First-principles data

With DFT-r2SCAN, we obtain for Ir-site K in IrAl [Pm-3m] a K Bader charge of 0.40 e, a magnetic moment on the K atom of 0 μ_B, a relaxation volume of 11.4 Å^3, a d_min(K-Al) of 2.69 Å and a d_min(K-Ir) of 3.03 Å.